PBEsol run on Si: silicon with 1 B, 1 O and 1 H added, and 2 Si removed, structure 918eb6 finished: energy relative to the starting structure = -0.09 eV